Simulation summary

Within DFT (r2SCAN), Cl substituting for S (site 1 of 2) in Sc4SeS3 (Cmmm) (1 in 12) is found to have an a of 7.462 Å, a cell length b of 10.56 Å, a lattice constant c of 3.735 Å, a mean dopant-site bond length (CN = 6) of 2.608 Å and a change in average atomic volume of 0.086 %.
Within DFT (r2SCAN), H_i^{0} in Fe9PtPdNi (Amm2) (24-atom cell) is found to have a mean density of states in a window of roughly ±0.4 eV centred on EF of 0.796 states/eV per atom, a spin polarization near the Fermi level of -68.49 %, a total spin moment ms of the cell of 53.29 Bohr magnetons and a largest single-site spin moment (m_max) of 2.938 Bohr magnetons.
Pt substituting for Cu in Y2AuCuSi2 (P-6m2) (1 in 4) was studied in PET-OMat-S (machine-learned potential), where its substitutional energy equals -1.5 eV.
Rh_Zr in scheelite-type ZrGeO4 (1 in 8) was studied in DFT (LDA) (remark: doubtful: it includes the strain energy of another functional's geometry), where its substitutional energy equals 11.3 eV.
Within hybrid DFT (HSE06), Sr_Al^{0} in SrAl2S4 (Cccm) (28-atom cell) is found to have a theoretical largest eigenvalue gap in the neighborhood of the Fermi level of 3.092 eV and a theoretical occupied-unoccupied gap of 0.000 eV.
A neutral O vacancy (next to 1 Mo and 1 Ti) in Ba3Ti2MoO9 (P-3m1) (30-atom cell) was studied in DFT (r2SCAN), where its mean density of states in a window of roughly ±0.4 eV centred on EF equals 0.347 states/eV per atom.
Within PET-OMat-S (machine-learned potential), Sc3FeIn3Ge2 (P-62m) is found to have a bulk modulus B of 79 GPa.
Va_O^{0} (site 2 of 3) in La4Sb3O4 (C2) (33-atom cell, from the pure elements) was studied in hybrid DFT (HSE06) (remark: doubtful: it includes the strain energy of another functional's geometry), where its defect formation enthalpy ΔHf equals 5.7 eV.
Zr_i^{0} in ZrVAt6 (P-31m) (24-atom cell) was studied in r²SCAN+D3(BJ), where its total spin moment ms of the cell equals 9.001 Bohr magnetons and its largest single-site spin moment (m_max) equals 2.560 Bohr magnetons.
Va_O^{0} in Ba2WAlO6 (I4/mmm) (30-atom cell, from the pure elements) was studied in DFT (r2SCAN), where its defect formation enthalpy ΔHf equals 6.5 eV.
MoPtPd (Imm2) was studied in DFT (r2SCAN), where its mean density of states in a window of roughly ±0.2 eV centred on EF equals 0.637 states/eV per atom and its Fermi-surface average of vF equals 4.837 10⁵ m/s.
Y_La (site 2 of 2) in La6IrCoPt2 (R3) (1 in 24) was studied in vdW-DF2, where its mean density of states in a window of roughly ±0.4 eV centred on EF equals 0.819 states/eV per atom.